Simulation summary

With HSE06 on r2SCAN geometries, we obtain for an O vacancy (charge +1; the missing O was bonded to 3 Ga; nearest metals Ga at 1.9 Å, Ga at 2.2 Å, Ga at 2.2 Å, Ga at 3.3 Å and In at 3.3 Å) in amorphous In-Ga oxide (In:Ga = 1:1) (remark: not checked against measurements; a learned potential made the glass; it may ionize in a larger cell; this form is never the stable one in HSE06) an RMS field spread σ<sub>B</sub> of the whole In, Ga and H EPR hyperfine pattern about its center of gravity of 81.5 mT, a standard deviation of the full EPR spectrum due to In, Ga and H hyperfine splittings excluding the largest-contributing nucleus of 27.6 mT and a normalized participation ratio of the spin density (~180-atom cell) of 0.039.
With r²SCAN, we obtain for an O vacancy (charge +1; the missing O was bonded to 1 In and 2 Ga; nearest metals Ga at 1.7 Å, In at 2.2 Å, Ga at 2.5 Å, Zn at 3.0 Å and Ga at 3.5 Å) in low-density amorphous InGaZnO<sub>4</sub> (5.53 g/cm³) (remark: not checked against measurements; a learned potential made the glass; it may ionize in a larger cell; this form is never the stable one in HSE06) an RMS field spread σ<sub>B</sub> of the whole In, Ga and H EPR hyperfine pattern about its center of gravity of 98.3 mT, a standard deviation of the full EPR spectrum due to In, Ga and H hyperfine splittings excluding the largest-contributing nucleus of 66.8 mT and a normalized participation ratio of the spin density (~170-atom cell) of 0.043.
Calculations on interstitial H (charge 0; as H on metal; nearest metals Zn at 1.8 Å, In at 2.4 Å, Ga at 2.7 Å, In at 3.0 Å and Ga at 3.1 Å) in non-crystalline In–Ga–Zn oxide with [In]:[Ga]:[Zn] = 10:1:1 with LAK on r2SCAN geometries (remark: not checked against measurements; a learned potential made the glass; this form is never the stable one in HSE06) yield an RMS field spread σ<sub>B</sub> of the whole In, Ga and H EPR hyperfine pattern about its center of gravity of 22.2 mT, a standard deviation of the full EPR spectrum due to In, Ga and H hyperfine splittings excluding the largest-contributing nucleus of 12.5 mT and a normalized participation ratio of the spin density (~180-atom cell) of 0.028.
Calculations on an O vacancy holding one H (charge 0; as H on metal; the missing O was bonded to 4 Zn; nearest metals Zn at 1.9 Å, Zn at 1.9 Å, Zn at 1.9 Å, Zn at 2.7 Å and Zn at 2.9 Å) in amorphous Ga-Zn oxide (Ga:Zn = 1:5) with LAK on r2SCAN geometries (remark: not checked against measurements; a learned potential made the glass; it may ionize in a larger cell; this form is never the stable one in HSE06) yield an RMS field spread σ<sub>B</sub> of the whole In, Ga and H EPR hyperfine pattern about its center of gravity of 2.9 mT, a standard deviation of the full EPR spectrum due to In, Ga and H hyperfine splittings excluding the largest-contributing nucleus of 2.2 mT and a normalized participation ratio of the spin density (~150-atom cell) of 0.055.
With LAK on r2SCAN geometries, we obtain for an O vacancy (charge +1; the missing O was bonded to 2 In and 1 Ga; nearest metals Ga at 1.7 Å, In at 2.0 Å, In at 2.1 Å, In at 3.1 Å and Ga at 3.2 Å) in non-crystalline In–Ga–Zn oxide with [In]:[Ga]:[Zn] = 4:2:3 (remark: not checked against measurements; a learned potential made the glass; this form is never the stable one in HSE06) an RMS field spread σ<sub>B</sub> of the whole In, Ga and H EPR hyperfine pattern about its center of gravity of 112.7 mT, a standard deviation of the full EPR spectrum due to In, Ga and H hyperfine splittings excluding the largest-contributing nucleus of 63.8 mT and a normalized participation ratio of the spin density (~170-atom cell) of 0.088.
Calculations on interstitial H (charge 0; as H on metal; nearest metals Ga at 1.8 Å, Ga at 2.3 Å, Ga at 2.7 Å, Ga at 3.0 Å and Ga at 3.0 Å) in Ga<sub>2</sub>O<sub>3</sub> with an amorphous structure with r²SCAN (remark: not checked against measurements; a learned potential made the glass; this form is never the stable one in HSE06) yield an RMS field spread σ<sub>B</sub> of the whole In, Ga and H EPR hyperfine pattern about its center of gravity of 16.8 mT, a standard deviation of the full EPR spectrum due to In, Ga and H hyperfine splittings excluding the largest-contributing nucleus of 4.6 mT and a normalized participation ratio of the spin density (~180-atom cell) of 0.018.
With HSE06 on r2SCAN geometries, we obtain for an O vacancy holding one H (charge 0; as H on metal; the missing O was bonded to 2 Ga and 2 Zn; nearest metals Zn at 1.8 Å, Zn at 2.2 Å, Ga at 2.7 Å, Ga at 3.1 Å and Ga at 3.4 Å) in amorphous In-Ga-Zn oxide (In:Ga:Zn = 1:3:6) (remark: not checked against measurements; a learned potential made the glass; this form is never the stable one in HSE06) an RMS field spread σ<sub>B</sub> of the whole In, Ga and H EPR hyperfine pattern about its center of gravity of 91.7 mT, a standard deviation of the full EPR spectrum due to In, Ga and H hyperfine splittings excluding the largest-contributing nucleus of 3.6 mT and a normalized participation ratio of the spin density (~150-atom cell) of 0.038.
With LAK on r2SCAN geometries, we obtain for an O vacancy holding one H (charge 0; as H on metal; the missing O was bonded to 2 Ga and 2 Zn; nearest metals Zn at 1.9 Å, Zn at 2.0 Å, Ga at 2.4 Å, Ga at 2.4 Å and Zn at 3.1 Å) in amorphous Ga-Zn oxide (Ga:Zn = 1:1) (remark: not checked against measurements; a learned potential made the glass; this form is never the stable one in HSE06) an RMS field spread σ<sub>B</sub> of the whole In, Ga and H EPR hyperfine pattern about its center of gravity of 78.6 mT, a standard deviation of the full EPR spectrum due to In, Ga and H hyperfine splittings excluding the largest-contributing nucleus of 3.4 mT and a normalized participation ratio of the spin density (~160-atom cell) of 0.042.
With LAK on r2SCAN geometries, we obtain for interstitial H (charge 0; as H on metal; nearest metals Zn at 1.8 Å, Zn at 1.8 Å, Zn at 2.0 Å, Zn at 2.6 Å and Ga at 2.8 Å) in amorphous Ga-Zn mixed oxide with a molar Ga-to-Zn ratio of 1:2 (remark: not checked against measurements; a learned potential made the glass; the structure isn't a minimum in HSE06; this form is never the stable one in HSE06) an RMS field spread σ<sub>B</sub> of the whole In, Ga and H EPR hyperfine pattern about its center of gravity of 10.0 mT, a standard deviation of the full EPR spectrum due to In, Ga and H hyperfine splittings excluding the largest-contributing nucleus of 1.2 mT and a normalized participation ratio of the spin density (~160-atom cell) of 0.071.
Calculations on an O vacancy holding one H (charge 0; as H on metal; the missing O was bonded to 3 In and 1 Ga; nearest metals Ga at 1.8 Å, In at 2.4 Å, In at 2.5 Å, In at 2.6 Å and Ga at 3.4 Å) in non-crystalline In–Ga–Zn oxide with [In]:[Ga]:[Zn] = 2:1:2 with HSE06 on r2SCAN geometries (remark: not checked against measurements; a learned potential made the glass; it may ionize in a larger cell; this form is never the stable one in HSE06) yield an RMS field spread σ<sub>B</sub> of the whole In, Ga and H EPR hyperfine pattern about its center of gravity of 148.9 mT, a standard deviation of the full EPR spectrum due to In, Ga and H hyperfine splittings excluding the largest-contributing nucleus of 21.1 mT and a normalized participation ratio of the spin density (~160-atom cell) of 0.022.
Calculations on an O vacancy (charge +1; the missing O was bonded to 2 Ga and 1 Zn; nearest metals Ga at 1.8 Å, Ga at 1.9 Å, Zn at 2.7 Å, Ga at 3.5 Å and Zn at 3.6 Å) in non-crystalline In–Ga–Zn oxide with [In]:[Ga]:[Zn] = 1:3:2 with LAK on r2SCAN geometries (remark: not checked against measurements; a learned potential made the glass; this form is never the stable one in HSE06) yield an RMS field spread σ<sub>B</sub> of the whole In, Ga and H EPR hyperfine pattern about its center of gravity of 50.0 mT, a standard deviation of the full EPR spectrum due to In, Ga and H hyperfine splittings excluding the largest-contributing nucleus of 32.8 mT and a normalized participation ratio of the spin density (~170-atom cell) of 0.051.
With LAK on r2SCAN geometries, we obtain for an O vacancy (charge +1; the missing O was bonded to 1 In, 1 Ga and 2 Zn; nearest metals Ga at 1.7 Å, Zn at 2.2 Å, In at 2.4 Å, Zn at 2.9 Å and Ga at 3.2 Å) in non-crystalline In–Ga–Zn oxide with [In]:[Ga]:[Zn] = 1:1:2 (remark: not checked against measurements; a learned potential made the glass; this form is never the stable one in HSE06) an RMS field spread σ<sub>B</sub> of the whole In, Ga and H EPR hyperfine pattern about its center of gravity of 64.9 mT, a standard deviation of the full EPR spectrum due to In, Ga and H hyperfine splittings excluding the largest-contributing nucleus of 8.5 mT and a normalized participation ratio of the spin density (~160-atom cell) of 0.045.